DFT results

Within optPBE-vdW, Nb5TaTiV5 in P2/m, No. 10 is found to have a calculated energy band gap of 0.00 eV.
MgTiZn2 in Fm-3m, No. 225 was studied in DFT-r2SCAN, where its lattice parameter a equals 6.332 Å, its volumetric mass density equals 5.309 g/cm³, its nearest-neighbor distance averaged over all atoms equals 2.742 Å and its minimum atomic pair distance r_min equals 2.742 Å.
Within r2SCAN+rVV10, Cu3Ge4La2Mn in P-4m2, No. 115 is found to have a DOS near EF (about ±0.4 eV) of 0.294 states/eV per atom, a spin polarization near the Fermi level of 14.29 % and a maximum site-projected spin moment of 3.930 μ_B.
Within DFT (LDA), a neutral Au-on-Ge antisite defect (AuGe) (site 1 of 3) in AuCa2Cu3Ge4 in P-4m2, No. 115 (30-atom cell, from the pure elements) (remark: doubtful: it includes the strain energy of another functional's geometry) is found to have an E_form of 0.07 eV.
Ir3Fe2Ni2 in Cmcm was studied in DFT-r2SCAN (remark: doubtful), where its cell volume per atom equals 12.7 Å³ per atom.
Within r2SCAN+rVV10, the As3Fe2Ti4 (010) surface in Amm2, No. 38 (5.5 Å film) (remark: doubtful) is found to have a net spin moment of 0.41 μB per atom.
Na at the Zn position (NaZn) in chalcopyrite-type zinc silicon diphosphide (1 in 8) was studied in r2SCAN+D3(BJ), where its total spin moment ms of the cell equals 1 μ_B and its maximum site-projected spin moment equals 0.118 μ_B.
Within DFT-HSE06, the (101) surface of NbIr in P4/mmm (6.9 Å film) (remark: doubtful: it includes the strain energy of another functional's geometry) is found to have a surface energy σ of 2.65 J/m².